DFT results

compound & space group & theory & result \\
\hline
La28IrPd11 & Cm & DFT-r2SCAN & ρ 7.10 g cm⁻³; E$_{compound}$ − E$_{competing}$ phases -3 meV atom⁻¹; cohesion energy 4.60 eV atom⁻¹; D(E$_{F}$) 1.01 per eV per atom \\
strontium molybdenum oxide Sr$_{3}$MoO$_{6}$ & R$\bar{3}$ & DFT-r2SCAN & ρ 4.74 g cm⁻³; E$_{compound}$ − E$_{competing}$ phases 27 meV atom⁻¹; cohesion energy 5.65 eV atom⁻¹ \\
barium titanium tungsten oxide Ba$_{5}$Ti$_{2}$W$_{2}$O$_{15}$ & P$\bar{3}$m1 & DFT-r2SCAN & ρ 7.09 g cm⁻³; E$_{compound}$ − E$_{competing}$ phases 2 meV atom⁻¹; cohesion energy 6.37 eV atom⁻¹ \\
K2Zn2O3 & P21/c & DFT-r2SCAN & ρ 4.11 g cm⁻³; E$_{compound}$ − E$_{competing}$ phases 1 meV atom⁻¹; cohesion energy 3.41 eV atom⁻¹ \\